DFT results

MnSbSe2I (space group C2/m), no spin
functional: GGA-PBE
energy relative to the FM-initialized state: 1413 meV per Mn atom

Mn₂Y₂S₇ (space group Fd-3m), NM calculation
functional: PBE+U
energy relative to the FM-initialized state: 3021 meV per Mn atom

Mn₂As (space group P4/nmm), ferromagnetic (110) planes stacked antiferromagnetically
functional: PBE+rVV10L
remark: doubtful: it includes the strain energy of another functional's geometry
energy relative to the FM-initialized state: -52.69 meV per Mn atom

MnKH₃ (space group Pm-3m), NM calculation
functional: r²SCAN
remark: doubtful: it includes the strain energy of another functional's geometry
energy relative to the FM-initialized state: 2269 meV per Mn atom

Mn3Sn (space group P63/mmc), spins alternating (0001) planes
functional: RPBE
remark: doubtful: it includes the strain energy of another functional's geometry
energy relative to the FM-initialized state: -48.16 meV per Mn atom

ZnMnMgN₃ (space group Cc), ferromagnetic (001) planes stacked antiferromagnetically
functional: optB88-vdW
remark: doubtful: it includes the strain energy of another functional's geometry
energy relative to the FM-initialized state: 19.02 meV per Mn atom

Sn₆Mn₆Sc (space group P6/mmm), ferromagnetic (10-11) planes stacked antiferromagnetically
functional: LDA (VWN)
remark: doubtful: it includes the strain energy of another functional's geometry
energy relative to the FM-initialized state: 168.1 meV per Mn atom

CdMn2O3 (space group C2/m), no spin
functional: rSCAN
remark: doubtful: it includes the strain energy of another functional's geometry
energy relative to the FM-initialized state: 2219 meV per Mn atom

Mn₂SeTe (space group R3m), NM calculation
functional: DFT-LDA
remark: doubtful: it includes the strain energy of another functional's geometry
energy relative to the FM-initialized state: 423.0 meV per Mn atom

MnCaN₂ (space group P6₃/mmc), NM calculation
functional: rSCAN
remark: doubtful: it includes the strain energy of another functional's geometry
energy relative to the FM-initialized state: 1649 meV per Mn atom

Mn6InSb (space group P-6m2), no spin
functional: MS2
remark: doubtful: it includes the strain energy of another functional's geometry
energy relative to the FM-initialized state: 534.5 meV per Mn atom

AlMn₂Nb (space group Fm-3m), NM calculation
functional: DFT-LDA
remark: doubtful: it includes the strain energy of another functional's geometry
energy relative to the FM-initialized state: 50.58 meV per Mn atom

MnPtAs (space group P-62m), no spin
functional: r²SCAN
remark: doubtful: it includes the strain energy of another functional's geometry
energy relative to the FM-initialized state: 2226 meV per Mn atom

SnMnSe₃ (space group R3), NM calculation
functional: RPBE
remark: doubtful: it includes the strain energy of another functional's geometry
energy relative to the FM-initialized state: 974.9 meV per Mn atom

alpha-MnSO₄, ferromagnetic (001) planes stacked antiferromagnetically
functional: r2SCAN+rVV10
remark: doubtful: it includes the strain energy of another functional's geometry
energy relative to the FM-initialized state: -10.69 meV per Mn atom